Calculations on an O atom (bonded to 1 In, 1 Ga and 1 Zn; 3.73 Å from the defect) at interstitial H (charge -1; as a hydroxyl; nearest metals Zn at 2.5 Å, In at 2.5 Å, In at 2.7 Å, Zn at 2.7 Å and Zn at 2.8 Å) in a-InGaZnO4 model prepared by cooling at 270 K/ps with HSE06 on r2SCAN geometries (remark: such values missed their lab check; a learned potential made the glass; the structure isn't a minimum in HSE06; it may ionize in a larger cell; metals trap two of the electrons, and in HSE06 such forms are almost never as stable as charge +1; includes a lasting rearrangement of the glass) yield a quadrupole coupling C_Q of ¹⁷O of 4.87 MHz.